Simulation summary

With DSH, we obtain for ZnMgSrF₆ [P312] (-0.5% (0001) biaxial strain) a calculated smallest direct gap of 11.95 eV. Calculations on BiBaK [F4̄3m] with SOGGA yield a calculated smallest direct gap of 1.222 eV. With GW (G₀W₀@HSE06), we obtain for rhombohedral sodium azide a calculated smallest direct gap of 8.088 eV. Calculations on Hf3S2Se2Te2 [P3m1] with HSE12 (remark: doubtful) yield a calculated smallest direct gap of 1.028 eV. With rVV10, we obtain for C₁₀H₁₀Cl₂CdN₆O₂ [P1̄] a calculated smallest direct gap of 2.465 eV. With DD-r2SCANH, we obtain for CHN₅O₃ [Cc] ([001] axis strained uniaxially by -2.4%) a calculated smallest direct gap of 7.081 eV. With HSE06, we obtain for AgRbC₂ [P4/mmm] a calculated smallest direct gap of 3.876 eV, a Hill-averaged shear modulus GH of 12.93 GPa, a Hill-averaged Young's modulus of 33.42 GPa, an elastic constant C11 of 24.90 GPa, an elastic constant C12 of 11.68 GPa and an elastic constant C13 of 1.61 GPa. With LDA, we obtain for WGa₃Sc₃O₁₂ [R3] a calculated smallest direct gap of 3.385 eV. With r2SCAN+D3(BJ), we obtain for SiBr₄ (silicon tetrabromide) [C2/c] (P = 8 GPa) a calculated smallest direct gap of 4.552 eV. With DD-r2SCANH, we obtain for C₄Cl₃CoO₄Ge [R3] a calculated smallest direct gap of 6.749 eV. With DD-RSH-CAM, we obtain for CO₂ (carbon dioxide) [Pnma] (P = 1 GPa) a calculated smallest direct gap of 12.39 eV. Calculations on Sn₂SeTe [Pmn2₁] with GW (G₀W₀@PBEsol) yield a calculated smallest direct gap of 0.984 eV. Calculations on MgGa2SSe3 [P1] with PBE0 yield a calculated smallest direct gap of 3.724 eV. Experimentally, unstrained CdSe (zincblende, F-43m) has a band gap of 1.7 eV (300 K). Calculations on zinc-blende cadmium selenide ([111] axis strained uniaxially by +2.25%) with r2SCAN yield a calculated smallest direct gap of 0.951 eV. With N12-SX, we obtain for Zr2TiS4Se2 [P3m1] a calculated smallest direct gap of 0.781 eV. Calculations on CS₂ (carbon disulfide) [Pbcn] with HSE12s yield a calculated smallest direct gap of 4.081 eV and a hole effective mass mh* harmonically averaged over directions of 1.370 m_0. With evGW0@r2SCAN, we obtain for C₇H₄BrNS [P2₁] a calculated smallest direct gap of 4.979 eV. Calculations on Al₁₀In₂AsP₇Sb₄ [Cm] (at the lattice parameters of Ga₂Al₁₀AsP₇Sb₄) with LDA (remark: doubtful: the gap is so narrow that the bands may be crossed or inverted) yield a calculated smallest direct gap of 0.077 eV. With M08-HX, we obtain for ZnCd₅S₅Te [P3m1] a calculated smallest direct gap of 2.779 eV. Calculations on GaMgSiN₃ [Cc] (+1% (001) biaxial strain) with PBE0 yield a calculated smallest direct gap of 5.649 eV. Calculations on InZnCuSe₃ [Cm] with HSE06 yield a calculated smallest direct gap of 0.987 eV. With HSE06, we obtain for Zn₃P₂O₈ [P1̄] (uniaxial [010] strain of -2.25%, laterally clamped) a calculated smallest direct gap of 5.622 eV, a hole effective mass mh* harmonically averaged over directions of 1.710 m_0, an energy relative to the unstrained structure of 2.406 meV atom⁻¹ and an axial stress under uniaxial loading (tensile positive) of -3.036 GPa. Calculations on Na₃ClI₂ [Imm2] with N12-SX yield a calculated smallest direct gap of 4.586 eV. With HSE06, we obtain for Sn₂HfS₅Se [Cm] (P = 0.5 GPa) a calculated smallest direct gap of 1.863 eV. With OFR2, we obtain for C₂N₂S [Pbca] (+3% (100) biaxial strain) a calculated smallest direct gap of 3.846 eV. With HSE06+D3, we obtain for C6H6N2O5 [P21/c] a calculated smallest direct gap of 4.124 eV. Calculations on Al₂Ga₂BAs₅ [R3m] (uniaxial [0001] strain of -3.6%, laterally clamped) with HSE06 yield a calculated smallest direct gap of 0.938 eV, an energy relative to the unstrained structure of 16.14 meV atom⁻¹ and an axial stress under uniaxial loading (tensile positive) of -6.981 GPa. With r2SCAN+D3(BJ), we obtain for Al₂In₄PAs₅ [P3m1] a calculated smallest direct gap of 0.814 eV. Calculations on NaAgBaSe₂ [Cmme] with HSE12+SOC yield a calculated smallest direct gap of 2.213 eV, a Hill-averaged shear modulus GH of 14.44 GPa, a Hill-averaged Young's modulus of 38.08 GPa, a Poisson's ratio νH in the Hill approximation of 0.318, an isotropic aggregate VP of 3.222 km s⁻¹ and a polycrystalline transverse sound velocity of 1.663 km s⁻¹. Calculations on Hg₂CdMgSe₄ [P1̄] (-2.4% (010) biaxial strain) with LC-ωPBE yield a calculated smallest direct gap of 6.655 eV. With HSE06, we obtain for ZrNaPO₅ [C2/c] a calculated smallest direct gap of 5.915 eV and a median of the energy distribution of optical transitions of 12.05 eV. Calculations on SnRbCsF₆ [P312] with PBEsol0 yield a calculated smallest direct gap of 8.448 eV.